We ran HSE06 ΔSCF on r²SCAN+rVV10 geometries on a C atom (in a molecule with no bond to the surface; bonded to 2 H and 2 C; one of 2 alike) of intact adsorbed BuNH2 on low-cristobalite SiO2 (101) facet carrying trimethylsilyloxy groups at 2.4/nm² and OH at 2.4/nm² (coverage 0.61 per nm²) (remark: its lab check passed, but had no case like this; one of several forms of this termination) and found that its C 1s binding energy (referenced to the vacuum level of the adsorbate-free surface, calibrated to one measured line) is 289.70 eV.
We ran RPBE ΔSCF on r²SCAN+rVV10 geometries on a C atom (in C3H7O; bonded to H, O and 2 C) of reacted iPrOH (split into C3H7O (on Ta) and H (on Ta)) on bare Ta(110) (coverage 0.81 per nm²) (remark: other products may be lower) and found that its C 1s binding energy (referenced to the Fermi level, calibrated to one measured line) is 286.37 eV.
We ran HSE06 ΔSCF on r²SCAN+rVV10 geometries on a C atom (in C2CoNO3; bonded to O and Co; one of 2 alike) of the adsorbed product of the step Co(CO)3(NO) → Co(CO)2(NO)* + CO on surface-hydroxylated m-HfO2(-111) (2.3 OH_t and 2.3 OH_br per nm²) (coverage 0.76 per nm²) (remark: its lab check passed, but had no case like this; the product may have lower forms; less sure, as electrons probably drifted into a level that the hole pulls down) and found that its C 1s binding energy (referenced to the vacuum level of the adsorbate-free surface, calibrated to one measured line) is 292.55 eV.
When a C atom (in C3H9Si; bonded to 3 H and Si; one of 3 alike) of reacted SiMe3Cl (split into C3H9Si (on O) and Cl (on In)) on hydroxylated bixbyite In2O3(111), with 3.4 bridging OH per nm² (coverage 0.56 per nm²) is calculated with r²SCAN ΔSCF on r²SCAN+rVV10 geometries (remark: its lab check passed, but had no case like this; other products may be lower), the C 1s binding energy (referenced to the vacuum level of the adsorbate-free surface, calibrated to one measured line) is 287.88 eV.
When a C atom (bonded to 2 H, C and Zn; C-C 1.52 Å, C-Zn 2.07 Å) of intact adsorbed ZnEt2 on β-Si3N4 (10-10) surface without adsorbates (coverage 0.76 per nm²) is calculated with HSE06 ΔSCF on r²SCAN+rVV10 geometries (remark: its lab check passed, but had no case like this; at best metastable, as a reacted form is lower), the C 1s binding energy (referenced to the vacuum level of the adsorbate-free surface, calibrated to one measured line) is 289.69 eV.
When a C atom (bonded to 3 H and N; one of 4 alike) of intact adsorbed Zr(NEtMe)4 on bare m-ZrO2(-111) surface (coverage 0.75 per nm²) is calculated with HSE06 ΔSCF on r²SCAN+rVV10 geometries (remark: its lab check passed, but had no case like this), the C 1s binding energy (referenced to the vacuum level of the adsorbate-free surface, calibrated to one measured line) is 290.11 eV.
We ran PBEsol ΔSCF on r²SCAN+rVV10 geometries on a C atom (in a molecule with no bond to the surface; bonded to 3 H and C) of intact adsorbed SiMe3(OEt) on Ru(0001), with a quarter layer of O in hcp hollows (2×2) (coverage 0.99 per nm²) (remark: its lab check passed, but had no case like this) and found that its C 1s binding energy (referenced to the Fermi level, calibrated to one measured line) is 284.28 eV.
We ran r²SCAN ΔSCF on r²SCAN+rVV10 geometries on a C atom (in C8H17Cu2N2; bonded to H, N and 2 C; one of 2 alike) of the adsorbed product of the step O-H* + [Cu(iPr-amd)]2 → O-Cu2(iPr-amd)* + HiPr-amd (iPr-amd = N,N'-diisopropylacetamidinato) on α-Al2O3 (0001) (hydroxylated, bridging OH: 15.3 nm⁻²) (coverage 0.73 per nm²) (remark: its lab check passed, but had no case like this; the product may have lower forms) and found that its C 1s binding energy (referenced to the vacuum level of the adsorbate-free surface, calibrated to one measured line) is 290.29 eV.
When a C atom (in C4F3; bonded to 2 C, and to N of the surface) of reacted hexafluorobutadiene (split into 3 × F (on Al) and C4F3 (on Al and N)) on clean AlN(10-10) surface (coverage 1.08 per nm²) is calculated with PBEsol ΔSCF on r²SCAN+rVV10 geometries (remark: its lab check passed, but had no case like this; other products may be lower; less sure, as electrons probably drifted into a level that the hole pulls down), the C 1s binding energy (referenced to the vacuum level of the adsorbate-free surface, calibrated to one measured line) is 291.31 eV.
We ran PBEsol ΔSCF on r²SCAN+rVV10 geometries on a C atom (in C3H9Si; bonded to 3 H and Si; one of 3 alike) of reacted SiMe3Cl (split into C3H9Si (on Si) and Cl (on Si)) on (2×2) adatom and rest-atom reconstruction of bare Si(111) (coverage 0.65 per nm²) (remark: its lab check passed, but had no case like this; the real surface's full reconstruction is left out; other products may be lower) and found that its C 1s binding energy (referenced to the vacuum level of the adsorbate-free surface, calibrated to one measured line) is 288.66 eV.
We ran HSE06 ΔSCF on r²SCAN+rVV10 geometries on a C atom (bonded to 3 H and N; C-N 1.45 Å; one of 4 alike) of intact adsorbed Hf(NMe2)4 on hydroxyl-covered wurtzite-type ZnO(0001) bearing 5.6 bridge-bonded OH groups per square nanometer (coverage 0.92 per nm²) (remark: its lab check passed, but had no case like this; the slab has an unscreened polarization field; the slab's own field lowers the top's lines by roughly 0.2 eV against the substrate's; a bond of the surface opens) and found that its C 1s binding energy (referenced to the vacuum level of the adsorbate-free surface, calibrated to one measured line) is 288.24 eV.
We ran HSE06 ΔSCF on r²SCAN+rVV10 geometries on a C atom (in C2H5; bonded to 2 H and C, and to Si of the surface) of reacted ZnEt2 (split into C2H5Zn (on Ge) and C2H5 (on Si)) on clean Si0.5Ge0.5(100)-p(2×2) with buckled dimers (coverage 0.82 per nm²) (remark: its lab check passed, but had no case like this; one random arrangement of the alloy; other products may be lower) and found that its C 1s binding energy (referenced to the vacuum level of the adsorbate-free surface, calibrated to one measured line) is 288.85 eV.
We ran HSE06 ΔSCF on r²SCAN+rVV10 geometries on a C atom (in C2H6Al; bonded to 3 H and Al; C-Al 1.97 Å) of the adsorbed product of the step O-H* + AlMe3 → O-AlMe2* + CH4 on hydroxyl-covered anatase TiO2(001) with a terminal OH density of 4.7 × 10¹⁴ cm⁻² (coverage 0.78 per nm²) (remark: its lab check passed, but had no case like this; the real surface's full reconstruction is left out; the product may have lower forms) and found that its C 1s binding energy (referenced to the vacuum level of the adsorbate-free surface, calibrated to one measured line) is 288.41 eV.
We ran PBEsol ΔSCF on r²SCAN+rVV10 geometries on a C atom (in C8H24N4Ta; bonded to 3 H and N; one of 8 alike) of the adsorbed product of the step Ta(NMe2)5 → Ta(NMe2)4* + NMe2* on pristine p(2×2)-reconstructed Ge(100) with buckled dimers (coverage 0.78 per nm²) (remark: its lab check passed, but had no case like this; the product may have lower forms) and found that its C 1s binding energy (referenced to the vacuum level of the adsorbate-free surface, calibrated to one measured line) is 290.66 eV.
We ran PBEsol ΔSCF on r²SCAN+rVV10 geometries on a C atom (bonded to H, C and Co, and to 3 Cu of the surface) of intact adsorbed dicobalt hexacarbonyl tert-butylacetylene on clean (111) surface of copper (coverage 0.67 per nm²) (remark: its lab check passed, but had no case like this; partly dissociated, with a bond stretched by over 18%) and found that its C 1s binding energy (referenced to the Fermi level, calibrated to one measured line) is 283.62 eV.
We ran r²SCAN ΔSCF on r²SCAN+rVV10 geometries on a C atom (bonded to 3 H and C; one of 3 alike) of intact adsorbed tBuNH2 on bare NiSi(010), in the setting Pnma, whose b is the shortest axis (coverage 0.89 per nm²) (remark: its lab check passed, but had no case like this; the thin slab distorts; the surface is metastable, as it has a lower form) and found that its C 1s binding energy (referenced to the Fermi level, calibrated to one measured line) is 285.12 eV.